Crystal; System; Functional; Remark; Result
bare ruthenium (0001) substrate; "band of the bend of CH bonded to two C and Ru (the 6th highest in wavenumber of 6 such; 3 modes per cell) at the reacting site before the step C5H5* → C5H4* + H* (earlier: Cp is adsorbed alone), 1.0 nm² cell"; rev-vdW-DF2; such values missed their lab check in r2SCAN+rVV10; intensity-weighted harmonic frequency ΣI_iω_i/ΣI_i 735 cm^-1
hydroxyl-covered (0001) face of alpha-Al2O3 bearing 15.3 bridged OH groups per square nanometre; "C atom (in C2H6AlO; bonded to 3 H and Al) of the adsorbed product of the step O-AlMe2* + H2O2 → O-AlMe(OMe)* + H2O (earlier: AlMe3 monomer binds at O-H and loses Me as CH4), coverage 0.73 per nm²"; r²SCAN+rVV10; the product may have lower forms; "distance from C to its nearest bonded H neighbour 1.09 Å; largest bond length d(C–H) 1.10 Å; bond distance R(C–Al) 1.97 Å; vertical distance above the highest heavy atom of the adsorbate-free surface 2.7 Å"